amorphous In-Ga-Zn-O (In:Ga:Zn = 3:1:2), O atom (bonded to 1 In, 1 Ga and 1 Zn at 1.85 to 2.16 Å), quenched, defect-free, sample ID 7
functional: r²SCAN with semicore states
remark: such values missed their lab check; a learned potential made the glass
C_Q (e²qQ/h) of ¹⁷O: 4.52 MHz

GaInO4Zn (P2/m), Os atom occupying a Ga lattice site (Os_{Ga}), Ga and Zn ordered in rows, charge +3, spin 1, about Cs symmetry, nucleus: In with 6 O at 2.14 to 2.39 Å, 3.72 Å from the atom with the most spin
functional: PBEsol on HSE06 geometries
remark: the isotropic part lacks core polarization
¹¹⁵In isotropic hyperfine constant: 7.95 MHz
axial hyperfine parameter b for indium-115 (with A∥ = a + 2b): 2.25 MHz

polar Pca2₁ HfO2 containing Ni on 9.38% of cation sites together with compensating O-site vacancies on 4.69% of O sites, σ = 0, Hf29Ni3O61 SQS (one configuration), homogeneous P reversal through P4_2/nmc
functional: r2SCAN
remark: not checked against measurements; an electronic state is unsure
ΔE(reversed − initial), same dopant site occupancy: 29.5 meV per formula unit
spontaneous polarization Ps (half the switched charge along c): 42.6 μC cm⁻²

gas-phase reaction Sn(iPr-amd)2 → Sn(iPr-amd) + iPr-amd, iPr-amd: N,N'-diisopropylacetamidinato
functional: PBE0-D3(BJ)
remark: not checked against measurements
enthalpy of bond dissociation at 298 K: 289.9 kJ mol⁻¹
ΔS_rxn at 298 K and 1 bar: 246 J/(mol K)

AlN(0001) with 3/4 ML NH2 and 1/4 ML NH3 on the top-layer Al atoms, reaction N-H* + Mo(C6H6)2 → N-Mo(C6H6)(C6H6·H)*, 1.00 nm² surface unit cell
functional: HSE06-D3(BJ)//r²SCAN+rVV10
remark: r2SCAN+rVV10 missed its lab check on barriers; a lower path may exist; the polar slab has an unscreened field
activation barrier from the adsorbed state: 3.67 eV

substitutional defect Ag_Mo in an unsupported 2H-MoS2 sheet one monolayer thick
functional: r²SCAN+rVV10
equilibrium charge state at midgap: 0.00 e

gaseous TaF5(py), name: pentafluoro(pyridine)tantalum
functional: ωB97M-V without VV10//ωB97X-D3(BJ)
remark: not checked against measurements
isotropic static electronic polarizability: 15.3 Å3

aqueous cleavage of the In-O bond of In(OH)2(H2O)-OSn(OH)3 (a cluster model of an oxide of In, Ga, Zn or Sn, such as IGZO or ITO) by F⁻, 3 extra explicit H2O, [etchant] = 1 M, incoming ligand coordinates to the metal first
functional: PBE0-D3(BJ)/SMD//B3LYP-D4
remark: this method missed its lab check; includes the metal's uptake of water; the metal may hold too few waters; forms with a further bridge, which can be much lower, were left out
free energy of the pre-reaction complex with respect to the isolated reactants at 25 °C: -68.1 kJ mol⁻¹
free energy of the In–F bond-forming transition state TS1 relative to the isolated reactants at 25 °C: -47.7 kJ mol⁻¹
intermediate free energy referenced to the free reactants (bond not yet broken, entering group other than water bonded to the metal, 25 °C): -80.4 kJ mol⁻¹
ΔG‡(TS2) with respect to the separated reactants for In–O bond scission at 25 °C: -45.4 kJ mol⁻¹
ΔGPC relative to isolated reactants (T = 25 °C): -60.9 kJ mol⁻¹

Ga-doped Ir(111) (one substitutional Ga in the topmost layer)
functional: r²SCAN+rVV10 on rescaled rev-vdW-DF2 geometries
remark: the same calculation in rev-vdW-DF2 missed its lab check on pure metals
substitution energy of Ga for Ir (Ga referenced to gas-phase GaH3 minus 3/2 H2, Ir to solid Ir): -2.89 eV
E_segr from a like site at 4.4 Å depth to this site (negative if exothermic): -1.05 eV

Mo (Im-3m), randomly placed interstitial C atoms, mean over directions with stationary atoms, 12.0 defects for every 100 sites of the host lattice
functional: r²SCAN + Kubo-Greenwood on PBEsol geometries
remark: not checked against measurements
electrical resistivity in the T → 0 limit: 58.6 μΩ-cm
ratio of residual resistivity ρ0 to defect content: 4.9 μΩ cm per % of sites

adsorption layer of CHC on the (021) facet of TiSi2 (C49 phase, silicon termination, cell edges a < c < b), 1.36 nm² surface supercell
functional: r²SCAN+rVV10//rev-vdW-DF2
remark: not checked against measurements
E_f per adsorbate at 0.7 nm⁻² (average, referenced to CH4(g) and H2(g)): 2.95 eV
E_f per adsorbate at 3.7 nm⁻² (average, referenced to CH4(g) and H2(g)): 2.98 eV

dissociative (e,2e) reaction of gas-phase OsOCl2 leading to neutral OsOCl and the Cl⁺ ion
functional: PBE0-D3(BJ)//ωB97X-D3(BJ)
remark: not checked against measurements; includes a large, rough spin-orbit shift
0 K thermochemical limit for the reaction: 16.76 eV

amorphous ternary oxide containing indium and zinc in a mole ratio of 1 to 5, O atom (bonded to 4 Zn at 1.95 to 2.04 Å) (the lower in coupling of 2 such), quenched, defect-free, sample ID 1
functional: r²SCAN with semicore states
remark: such values missed their lab check; a learned potential made the glass
C_Q (e²qQ/h) of ¹⁷O: -2.12 MHz

reaction Pt(CH3C(O)CHC(CH2)O)(acac)* → Pt(acac)* + CH3C(O)CHC(CH2)O* on Si-terminated PtSi(011) (axes b < a < c), acac: acetylacetonate
functional: RPBE//rev-vdW-DF2
remark: the barrier may be far too high, as the path may not begin at the reactant's lowest pose
forward barrier Ea,fwd, referenced to the adsorbed reactant: 0.57 eV

SiH3Cl* ⟶ SiH3* + Cl* at the Si-terminated (011) facet of RhSi (MnP structure type, lattice constants b < a < c)
functional: harmonic transition-state theory on RPBE//rev-vdW-DF2
remark: the saddle is mainly another motion than the bond's breaking
lg(k_fwd/s⁻¹) at 200 °C: 11.8
lg(k_fwd/s⁻¹) at 300 °C: 11.9
lg(k_fwd/s⁻¹) at 400 °C: 11.9
log10(k_rev/s⁻¹) at 300 °C, per site at unit coverages: 2.8
log10 of the probability of reaction per surface impingement from the gas at 300 °C: -5.0

Ba3Sn2O7 (I4/mmm)
functional: LDA
static relative permittivity (at 0 K): 18.6

rutile GeO2, pair made of an Al atom occupying a Ge lattice site and H at an interstitial site (Al_{Ge}–H_{i}), charge 0, atom: Al with 6 O at 1.82 to 1.99 Å, part of the defect
functional: PBEsol ΔSCF on r²SCAN geometries
remark: such values missed their lab check, which had only other elements
Al 2p XPS chemical shift vs. Al on the Ge site (q = -1): 0.56 eV

decomposition of adsorbed Ni(CH2CHCH2)(CH2CHCH) to adsorbed Ni(CH2CHCH2) and adsorbed CH2CHCH on the Ni(111) surface
functional: r²SCAN+rVV10//rev-vdW-DF2
remark: the same calculation in rev-vdW-DF2 missed its lab check; the saddle has no imaginary mode on a rigid slab; the top lies below the separated reactants or products
forward barrier Ea,fwd, referenced to the adsorbed reactant: 0.41 eV

bare cubic TaN(100), distorted, C atom (bonded to H and 2 C, and to Ta of the surface; C-C 1.37 to 1.49 Å, C-surface Ta 2.78 Å; one of 2 alike) of intact adsorbed pyridine, coverage 0.65 per nm²
functional: PBEsol ΔSCF on r²SCAN+rVV10 geometries
remark: its lab check passed, but had no case like this; the thin slab distorts; the surface is metastable, as it has a lower form; the slab is probably too thin, so it may be 0.4 eV off
binding energy of the C 1s photoemission line (zero at the Fermi level, calibrated using one measured line): 284.62 eV

anatase O2Ti, Mn at an interstitial site (Mn_{i}), at the global minimum of its migration energy profile
functional: r2SCAN
remark: the supercell may bias an open shell's anisotropy; not checked against measurements
minimum principal component of the elastic dipole tensor, charge state +3, Fermi level at the valence band maximum (positive for expansion): 9.5 eV
elastic dipole P_mid (intermediate eigenvalue, positive for outward expansion of the crystal), charge +3, EF = VBM: 17.5 eV
P_max(q = +3, EF = E_VBM), largest eigenvalue of the elastic dipole tensor (positive = expansion): 18.4 eV

the gas-phase dissociative ionization e⁻ + SnHMe3 → SnHMe2 + CH3⁺ + 2 e⁻
functional: B2GP-PLYP-D3(BJ)//ωB97X-D3(BJ)
remark: not checked against measurements
0 K thermochemical limit for the reaction: 12.68 eV

amorphous In-Ga-Zn oxide (In:Ga:Zn = 3:1:1), In atom (bonded to 5 O at 2.08 to 2.21 Å), defect-free, quenched sample 1
functional: LAK on r²SCAN geometries
remark: such values missed their lab check, which had only other elements; a learned potential made the glass
C_Q(¹¹⁵In): 160 MHz

an intermediate of the gas-phase ligand exchange CoCp2 + AlCl3 → CoCpCl + AlCpCl2, doublet, with both the old and the new bonds
functional: PW6B95-D3(BJ)//ωB97X-D3(BJ)
remark: not checked against measurements
ΔH_298 with respect to the isolated reactants: -45.4 kJ mol⁻¹

perovskite BaTiO3 with 1 Mg for Ti and 2 Ta for Ti in 8 formula units, lowest arrangement found, stress-free, space group Cm, pseudocubic axes a ≤ b ≤ c
functional: LDA
remark: the same calculation in PBEsol on the r2SCAN+rVV10 structure missed its lab check
optical relative permittivity parallel to a: 5.67
ion-clamped dielectric constant along b: 5.67
ε∞ along c: 5.61

[B(OH)3] (solvent: water), trigonal planar, singlet
functional: ωB97M-V/SMD//B3LYP-D4 with 12 explicit outer waters
average total IAO charge on the outer-sphere water molecules: 0.08 e

perovskite SrTiO3 with 3 Ba for Sr in 4 formula units, lowest arrangement found, (111) film at +2% biaxial strain, space group Pm, pseudocubic axes a ≤ b ≤ c, single domain at 0 K and fixed strain
functional: PBEsol
remark: the same calculation in r2SCAN+rVV10 missed its lab check; for one orientation of the dopants; the cell is polar, so this may be a frozen ferroelectric's response; omits the quantum motion that keeps real SrTiO3 non-polar
large-signal out-of-plane permittivity over ±1 MV/cm: 45.8
out-of-plane induced polarization at 1 MV/cm (stiffer sense): 3.95 μC cm⁻²
capacitive energy density at 1 MV/cm (E ⊥ film plane, stiffer bias direction): 1.96 J/cm³

third transition state in the aqueous cleavage of the Si-O bond of Si(OH)2F-OSi(OH)3 (a cluster model of SiO2) by acetic acid, 3 further explicit waters, etchant at 1 mol/L, associative path; at this point: Si-O breaks
functional: B3LYP-D4/C-PCM
Si(central)–O(leaving) bond length: 2.305 angstrom
imag. freq. (abs. value): 124 cm^-1

unsupported 8-cation-layer (110) slab cleaved from ferroelectric o-Hf0.5Zr0.5O2 (Pca21), c as the polar axis, Hf layers alternating with Zr layers, each surface carrying 1 adsorbed HCl per 37 Å²
functional: r²SCAN+rVV10
remark: not checked against measurements
tensile (+) or compressive (−) surface stress along the cell's 5.06 Å axis: -1.53 N/m
surface stress component perpendicular to the 5.06 Å axis (positive in tension): 0.65 N/m
shear surface stress abs(f12) (axis 1 along the 5.06 Å lattice vector): 0.01 N/m

Cu(CH3C(O)CHC(CH2)O) on the Cu(111) surface
functional: rev-vdW-DF2
Bader charge on the adsorbate (net): -0.48 e
ΔΦ (after minus before adsorption) at one adsorbate per 0.9 nm²: -0.46 eV
maximum harmonic vibrational wavenumber of the adsorbate: 3083 cm^-1

Si2N2O in the amorphous state, reaction Si-O + HBr → Si-Br + H-O of one molecule with one Si-O bond, at one 1.63 Å bond picked for a low transition state and for a low product, with the attacked Si bonded to 3 O and 1 N, and the leaving O to 2 Si at an angle of 120° to the bond, in the product
functional: r²SCAN+rVV10
remark: a learned potential made the glass; the attacked bond doesn't fully break
Bader charge on Si at the site of attack: 3.10 e
net Bader charge on the departing O: -1.58 e
Bader charge of the molecule-derived Br: -0.66 e
AIM charge on the hydrogen atom being transferred: 0.68 e

single Mn atom on freestanding 1T-HfS2 monolayer with two S vacancies at nearest sites on opposite faces
functional: rev-vdW-DF2 on r²SCAN+rVV10 geometries
remark: the same calculation in r2SCAN+rVV10 missed its lab check
adsorption energy at the most stable site, relative to the isolated atom (positive = bound): 3.01 eV
relative energy of the permeation transition state (reference: isolated atom): -1.46 eV
ΔE_min (ref. adatom on pristine sheet): -0.45 eV
relative energy of the pass-through transition state (zero: adatom on pristine sheet): 1.10 eV

clean NiAl(110) surface, surface Ni atom (bonded to 6 Al and 4 Ni, and to Si of the adsorbate; 0.1 Å below the adsorbate-free surface's top heavy atom) beside reacted trisilylamine (split into H7NSi3 (on Al and Ni) and 2 × H (on Ni)), 1.08 nm⁻² coverage
functional: PBEsol ΔSCF on r²SCAN+rVV10 geometries
remark: its lab check passed, but had no case like this; other products may be lower
binding energy of the Ni 2p3/2 photoemission line (zero at the Fermi level, calibrated using one measured line): 853.24 eV
Ni 2p3/2 CLS relative to the substrate component: 0.37 eV